Calculations on Sr2HfTiO6 (I4/m) (+1.6% (110) biaxial strain) with DFT-PBEsol yield a mean biaxial stress (tension positive) of 5.845 GPa.

With HSEsol, we obtain for SbAlP2 (P-4m2) a calculated band-gap energy of 0.0 eV.

Calculations on Ba2PbSnO6 (Fm-3m) with DFT (LDA) yield a minimum optical phonon frequency ω_min at the Γ point (imaginary modes negative) of -113.2 cm^-1.

With DFT-r2SCAN, we obtain for cubic V4GaS8 a total magnetic moment per atom of 0.4 μB per atom. In the lab, it shows a saturation moment per atom of 0.062 μB.